Simulation summary

We ran r2SCAN+rVV10 on the etch step (*N)2(*NH)Si(NH2) + HF(g) + NH3(g) → (*N)2(*NH)SiF + NH3(g) + NH3(g) (HF replacing NH2, with NH3 as the proton's relay) on β-Si3N4(0001) with 6.0 NH2 and 6.0 NH per nm² (1.50 nm² cell) and found that its ΔZPE of co-adsorption of both reactants, pre-reaction is 0.17 eV and its difference in zero-point vibrational energy between the separated products and the separated reactants is 0.03 eV.

We ran ωB97M-V//r2SCAN+rVV10 on AlMe3 adsorbed on bare α-Al2O3(1-102) (coverage 0.82 per nm², intact) (remark: not checked against measurements; counts from the monomer, though the vapour can be largely dimers) and found that its adsorption energy, negative when adsorption is favourable is -2.65 eV.

We ran HSE06 on r2SCAN geometries on an O atom (bonded to 1 In and 2 Ga; 2.95 Å from the defect) at an O vacancy holding one H (charge +1; as H on metal; the missing O was bonded to 2 Ga and 2 Zn; nearest metals Zn at 1.6 Å, Zn at 2.2 Å, Ga at 2.3 Å, Ga at 2.6 Å and Ga at 3.5 Å) in melt-quenched amorphous InGaZnO4 (quench rate 3 K/ps) (remark: such values missed their lab check; a learned potential made the glass) and found that its ¹⁷O QCC (C_Q) is 5.93 MHz.

We ran HSE06 hybrid DFT on Sb_Ga defect in a free-standing GaTe monolayer (remark: such sites, shapes and spins missed their lab check) and found that its net spin magnetic moment (q = -2) is 0.0 μ_B, its dNN(Sb–Ga), q = -2 is 2.60 angstrom and its q_Bader(Sb), charge state -2 is 0.01 e.